Computed values

r2SCAN meta-GGA gives NiBe3 in Pm-3m a modulus of rigidity of 74 GPa and a Young's modulus of elasticity of 191 GPa. HSE06 hybrid DFT gives HgIn2GeP4 in #121 a formation energy per atom of -0.18 eV per atom. r2SCAN meta-GGA predicts that CrTiN2 in I41/amd has a highest magnetic moment on any atom of 2.28 μ_B, a saturation magnetisation μ_0M_s of 0.71 T, an abs(P(E_F)) of 21 % and a ferromagnetic stabilization energy relative to the lowest competing magnetic order of 61 meV per magnetic atom. r2SCAN meta-GGA gives NpB4 in P4/mbm (wavelength: 350, thickness: 10) a minimum plasma energy over polarizations of 2.35 eV, an ω_p,mid/ω_p,max (principal values) of 0.91, a reflectance (350 nm) of 36 %, a localised surface plasmon Q factor (−ε_1/ε_2) for 350 nm light of 0.00, a lightness L* of 71 and an a* value of 1. Boltzmann equation in r2SCAN gives CuHg2GaSe4 in I-42m (temperature: 300) (remark: without scattering by electrons) a directionally averaged lattice contribution to the thermal conductivity at 300 K (DFT, r2SCAN) of 1.09 W/m-K, a lattice thermal conductivity along the least conductive direction at 300 K (BTE, r2SCAN) of 0.72 W/m-K and a highest-to-lowest directional ratio of lattice thermal conductivity κ_l at 300 K obtained by solving the BTE with r2SCAN force constants of 1.77. r2SCAN meta-GGA predicts that LiAl3SiAs2 in P3m1 has a calculated band gap E_g of 0.79 eV. r2SCAN meta-GGA predicts that the (0001) surface of YGeI in P-3m1 has a specific surface energy of 0.02 J/m2. Boltzmann equation in the hybrid HSE06 gives Au3SbS3 in #161 (temperature: 300) a mean phonon thermal conductivity at 300 K from Boltzmann transport with the HSE06 hybrid functional of 1.27 W/m-K, a lattice thermal conductivity along the least conductive direction at 300 K (BTE, HSE06) of 1.14 W/m-K, a lattice thermal conductivity anisotropy ratio κ_max/κ_min at 300 K (BTE, HSE06) of 1.36 and a HSE06 average phonon linewidth-to-frequency ratio at 300 K of 1.0 %. r2SCAN meta-GGA predicts that Sc3SiN2 in #194 has a modulus of rigidity of 114 GPa and a Young's modulus of elasticity of 274 GPa. r2SCAN meta-GGA gives Zn4Ga3B3O13 in #218 an average volume per atom of 11.0 Å3/atom. r2SCAN meta-GGA gives ScNb3N4 in Pm-3m a bulk modulus K of 300 GPa. r2SCAN meta-GGA predicts that Ru4OsGa5Al5 in I4 has a net spin moment of 0.00 μB/atom. r2SCAN+rVV10 predicts that Sr3NiO4 in #139 has a formation energy per atom of -2.47 eV per atom. r2SCAN+DMFT at 600 K gives KBa2CrNbReO9 in #186 a change in resistivity ρ on lowering the assumed scattering rate from Γ to Γ/10 of 55 %. r2SCAN+rVV10 gives a (01-11)-oriented surface of Mg3Nb6O11 in #164 (remark: may be polar) a specific surface energy of 1.89 J/m2. isotropic Eliashberg theory in r2SCAN predicts that CaAl3 in #166 (spin-orbit: if heavy) has a superconducting transition temperature from isotropic Eliashberg theory of 1.2 K.